Computed values

Formula, Symmetry, Case, Method, Calculated maximum gap around the Fermi energy [eV], Calculated HOMO-LUMO gap [eV]
tetragonal ordered Sn0.5Ge0.5O, No. 129, "neutral Ge vacancy, 32-atom cell", HSEsol, 0.882, 0.000
InGaAl2O6, Cm, -, PW91, 2.166, 2.166